- bare bixbyite In2O3(111), reaction In* + 3 CF3COOH(g) → In vacancy holding 3 H + In(CF3COO)3(g) at a top In atom (originally bonded to 5 O), 1.78 nm² cell: ωB97M-V//r2SCAN+rVV10 (remark: r2SCAN+rVV10 missed its lab check on which materials etch) ΔE_rxn per atom removed (overall reaction) -0.69 eV
- silicon-I, Ni(Si) center, net spin 0 μB at charge 0 and 1 μB at charge -1: HISS (remark: the spin is unsure; other motions may carry the capture; the carrier changes its orbital on the way; such barriers missed their lab check, and real ones can be far lower) ΔEb for h⁺ capture (Marcus), initial charge state -1 0.27 eV
- dissociative electron attachment to gas-phase SnCl2(NH3) giving SnCl(NH3)⁻ (a weakly bound complex of fragments) + Cl: PBE0-D3(BJ)//ωB97X-D3(BJ) (remark: not checked against measurements) thermochemical threshold Eth(0 K) 3.20 eV
- amorphous In-Ga-Zn-O (In:Ga:Zn = 5:1:6), In atom (bonded to 5 O and 1 H; to 6 O without the defect; 1.89 Å from the defect) at an O vacancy holding one H (charge +1; as H on metal; the missing O was bonded to 1 In, 1 Ga and 2 Zn; nearest metals Zn at 1.9 Å, In at 2.0 Å, Ga at 2.9 Å, Zn at 3.5 Å and Zn at 3.6 Å): HSE06 on r2SCAN geometries (remark: such values missed their lab check, which had only other elements; a learned potential made the glass; includes a lasting rearrangement of the glass) ¹¹⁵In NQCC (C_Q) -104 MHz
- amorphous InGaZnO4 of low density (5.24 g/cm³), O atom (of a hydroxyl; neighbours Zn at 2.03 Å (which has 4 O), Zn at 2.11 Å (4 O), Zn at 2.12 Å (4 O); H at 0.971 Å; 0.97 Å from the defect) at interstitial H (charge +1; as a hydroxyl; nearest metals Zn at 2.5 Å, Zn at 2.6 Å, Zn at 2.6 Å, In at 2.7 Å and In at 3.2 Å): HSE06 on r2SCAN geometries (remark: such values missed their lab check; a learned potential made the glass; includes a lasting rearrangement of the glass) C_Q(¹⁷O) -6.05 MHz, quadrupolar asymmetry 0.60
- m-phase HfO2 (P21/c) containing lanthanum at 12.5% and tantalum at 12.5% of all cations, stress-free, one quasi-random Hf24La4Ta4O64 cell: r2SCAN+rVV10 crystal density 9.699 g cm⁻³, effective polar phonon frequency 316 cm⁻¹
- monoclinic HZO (HfZrO4) in Pc, Ag(Hf) center, polar orthorhombic phase, Hf and Zr in alternate (001) planes, charge -3, atom: O with 2 Zr at 2.09 to 2.11 Å, 1 Hf at 2.15 Å and 1 Ag at 2.32 Å, 2.3 Å from the defect: PBEsol ΔSCF on r2SCAN geometries (remark: such values missed their lab check) O 1s core-level shift relative to the same site in the perfect crystal -0.92 eV, O 1s core-level binding energy shift relative to the average over O sites in the perfect crystal -0.70 eV
- low-cristobalite SiO2(101) (single-silanol coverage: 4.9 nm⁻²), band of the scissor of SiH2 bonded to I and O (one mode per cell) at the reacting site after the step O-H* + SiH2I2 → O-SiH2I* + HI, 1.6 nm² cell: r2SCAN+rVV10 (remark: such values missed their lab check in r2SCAN+rVV10; the product may have lower forms) harmonic normal-mode frequency 970 cm⁻¹
- hexagonal molybdenum disilicide, Ta(i) center, in the growth that favours it most, with chemical potentials relative to the elements of -0.81 eV for Ta: r2SCAN with HSE06 band edges (remark: an unsure finite-size correction; a lower state may be missing; not checked against measurements) E_form at the VBM (q = +3) 9.40 eV, E_form at the VBM (q = +2) 9.35 eV, E_form at the VBM (q = 0) 9.34 eV
- cubic scandium trialuminide (Al3Sc) in Pm-3m, Ir dissolved, rich limits set by the pure elements or spontaneous vacancies, ignoring other compounds: PBEsol on r2SCAN geometries (remark: the same calculation in r2SCAN missed its lab check) equilibrium Ea for Al-vacancy-assisted diffusion from the ground-state site, Al-rich 3.57 eV, equilibrium Ea for Al-vacancy-assisted diffusion from the ground-state site, Sc-rich 2.94 eV
- surface dissociation step O2(ad) → 2 O(ad) on nickel(111): rev-vdW-DF2 (remark: this method missed its lab check; it probably has a faster way to split) intrinsic activation energy of the surface step, from the adsorbed reactant 0.04 eV, transition-state energy relative to the gas-phase reactant -1.63 eV
- an isolated pair of neutral Se and Hf atoms, lowest electronic state found, relative to the separate atoms: scalar-relativistic PBE0 (remark: not checked against measurements; lacks spin-orbit coupling, which matters here) interaction energy at a separation of 1.6 Å 10.43 eV, interaction energy at a separation of 1.8 Å 0.348 eV, interaction energy at a separation of 2 Å -3.900 eV, interaction energy at a separation of 2.2 Å -5.253 eV
- nitrogen–lead neutral-atom pair in isolation, lowest electronic state found, classical scattering by the repulsive part of the potential, by centre-of-mass energy: scalar-relativistic Hartree-Fock (remark: not checked against measurements) momentum-transport cross section for collisions at 100 eV 3.26 Å², momentum-transport cross section for collisions at 300 eV 1.91 Å², momentum-transport cross section for collisions at 1000 eV 0.962 Å², momentum-transport cross section for collisions at 3000 eV 0.454 Å²
- oxygen-vacancy–sulfur complex near the interface of an amorphous Al2O3 film on amorphous InGaZnO4, 2.0 Å into the amorphous Al2O3 from interface 1: TASK (remark: one site in one model; shallow levels aren't counted) equilibrium charge state for EF = E_VBM of a-InGaZnO4 2 e, stable charge state with the Fermi level at the conduction band minimum of a-InGaZnO4 0.00 e
- IrF6 adsorbed on Ir(111) with an Al precoverage of 11.6 nm⁻², 1.03 nm² cell: rev-vdW-DF2 (remark: this method missed its lab check on clean surfaces; the surface itself rearranges; an adsorbed state may be short-lived; it may split as it lands; the search may have missed a lower arrangement of the layer) adsorption energy, with more negative values meaning stronger binding -6.87 eV
- Σ37 (610)[001] symmetric tilt grain boundary in rock-salt TiN: RPBE (remark: not checked against measurements; the work of separation may be too high; may not be converged) work of separation 0.89 J/m2
- individual copper adatom on a two-monolayer pseudomorphic palladium film on Ru(0001): r2SCAN+rVV10 (remark: the added element's arrangement is assumed) adatom–Pd bond length (shortest) at the lowest-barrier diffusion transition state 2.40 Å, perpendicular height at the transition state for the most favourable hop, referenced to the clean surface's highest atom 1.87 Å, q_Bader at the saddle point of the easiest hop 0.27 e, abs(ms) of the adatom from Hirshfeld partitioning, saddle point of the lowest-barrier hop 0.00 μ_B
- reaction of adsorbed Al(CH3)2 with adsorbed MoO2Cl2 to form adsorbed Al(CH3)2Cl and MoO2Cl on Mo(110): r2SCAN+rVV10//rev-vdW-DF2 (remark: the same calculation in rev-vdW-DF2 missed its lab check; only an estimate, as no saddle converged) activation energy relative to the separately adsorbed reactants 0.37 eV
- HfSiO4 in I41/amd, vacancy of O next to a vacancy of O, in its lowest form at each charge: HSE06 hybrid DFT (remark: the supercell may bias an open shell's anisotropy; not checked against measurements) algebraically smallest eigenvalue of Pij, the elastic dipole tensor, in the +1 charge state with EF at the valence-band edge (positive if the crystal expands) -10.3 eV, intermediate principal value of the force dipole tensor (elastic dipole, positive for dilation of the crystal) in the +1 charge state, EF at the valence band top -5.8 eV, largest principal elastic dipole component, q = +1, Fermi level referenced to and set at the VBM (positive sign for lattice dilation) 0.5 eV
- tetragonal niobium nitride Nb4N3 in I4/mmm, Nb vacancy diffusion, self-diffusion: optB86b-vdW on r2SCAN geometries (remark: not checked against measurements; activation energies built on it missed their lab check) barrier to migration parallel to the (001) plane 3.06 eV, upper-bound activation energy for migration in three dimensions 4.22 eV
- an extra Li atom in amorphous Zn2SiO4, charge +1, Fermi level at mid-gap, mean over cells' lowest sites: PBEsol on r2SCAN geometries (remark: not checked against measurements; a learned potential made the glass) solution energy referenced to bulk Li -2.83 eV, solution energy relative to a free lithium atom -4.51 eV
- SiHOC(CF3)(CHC(CF3)(O))* → SiOC(CF3)(CHC(CF3)(O))* + H* on Rh(111): harmonic transition-state theory on r2SCAN+rVV10//rev-vdW-DF2 (remark: the same calculation in rev-vdW-DF2 missed its lab check on barriers; the slab's lower magnetic state isn't used) log10 of the forward rate coefficient in s⁻¹ at 200 °C 12.6, log10 of the forward rate coefficient in s⁻¹ at 300 °C 12.7, log10 of the forward rate coefficient in s⁻¹ at 400 °C 12.8, log10 of the backward rate constant in site⁻¹ s⁻¹ at 300 °C and unit coverages 10.4
- gas-phase oxygen atom transfer (OAT) reaction of RhCl3 with N2O forming RhOCl3 and N2: ωB97X-D3(BJ) (remark: a ground state's spin is unsure) atomic charge of Rh in the first reactant from Hirshfeld population analysis 0.47 e
- cesium–tantalum neutral-atom pair in isolation, lowest electronic state found, the interaction energy over the bare nuclei's repulsion: scalar-relativistic r2SCAN (remark: not checked against measurements) screening function χ at an internuclear separation of 0.9 Å 0.00764, screening function χ at an internuclear separation of 1 Å 0.00547, screening function χ at an internuclear separation of 1.1 Å 0.00394